Compound, Symmetry, Method, Result
orthorhombic SrSc2Ga4, Immm, DFT-r2SCAN, imaginary part of the dielectric constant due to interband transitions at 0.5 eV 26; imaginary part of the dielectric constant due to interband transitions at 0.75 eV 20; imaginary part of the dielectric constant due to interband transitions at 1 eV 25; imaginary part of the dielectric constant due to interband transitions at 1.25 eV 28; imaginary part of the dielectric constant due to interband transitions at 1.5 eV 22; imaginary part of the dielectric constant due to interband transitions at 2 eV 14
orthorhombic ZrGeTe3, Pnma, r2SCAN+rVV10 shifted to the HSE06 gap, "calculated excess of the optical onset over the energy gap 0.03 eV; lowest photon energy with direct absorption coefficient α_dir ≥ 10 μm⁻¹ 1.05 eV; direct absorption coefficient at 589 nm 32 per μm; ideal solar cell efficiency η (thickness L = 0.5 μm, direct absorption) 9.8 %"
BaPo(BO3)2, R-3, DFT-r2SCAN, absolute value of the nuclear quadrupole coupling constant of boron 2.59 MHz; highest nuclear quadrupole resonance frequency of boron 1.30 MHz; zz component of the Po electric-field-gradient tensor in its principal axis system 7.08 ×10²¹ V/m²; EFG asymmetry (Po) 0.00; zz component of the O electric-field-gradient tensor in its principal axis system -6.87 ×10²¹ V/m²; EFG asymmetry (O) 0.94
BiOTeSe2, P4/nmm, DFT-r2SCAN, imaginary part of the dielectric constant due to interband transitions at 3 eV 9.4; imaginary part of the dielectric constant due to interband transitions at 5 eV 7.5